Computed values

Formula  Space group  Case  Theory  Result
trigonal Sn3Si5  P3m1, trigonal  phosphorus substituting for silicon (site 5 of 5), x_P = 20%  DFT (PBEsol)  cell length a 4.138 angstrom; unit-cell edge length c 13.31 angstrom; average of the 4 shortest interatomic distances from the doping site 2.444 angstrom; ΔV/V (per-atom volumes) -0.459 %
rhombohedral Al5Mo  R-3c, rhombohedral  niobium substituting for molybdenum, sublattice concentration 1/8  DFT (PBE)  cell length a 4.961 angstrom; unit-cell edge length c 26.36 angstrom; average of the 12 shortest interatomic distances from the doping site 2.816 angstrom; ΔV/V (per-atom volumes) 0.620 %